Computed values

Si(100)-2×1 surface saturated with H–Si–Si–OH dimers, all oriented the same way within a row, Br atom (bonded to Ti; one of 4 alike) of intact adsorbed TiBr4, adsorbate coverage of 0.85 per nm² by PBEsol ΔSCF on r²SCAN+rVV10 geometries (remark: its lab check passed, but had no case like this; the surface is metastable, as it has a lower form; less sure, as electrons probably drifted into a level that the hole pulls down) => BE(Br 3d5/2) relative to E_vac of the surface prior to adsorption (single-line experimental calibration) 73.74 eV
pristine In0.5Ga0.5As (110) facet, Br atom (bonded to In of the surface) of reacted HBr (split into Br (on In) and H (on As)), adsorbate coverage of 0.69 per nm² by PBEsol ΔSCF on r²SCAN+rVV10 geometries (remark: its lab check passed, but had no case like this; the alloy is an ordered stand-in; other products may be lower) => BE(Br 3d5/2) relative to E_vac of the surface prior to adsorption (single-line experimental calibration) 72.90 eV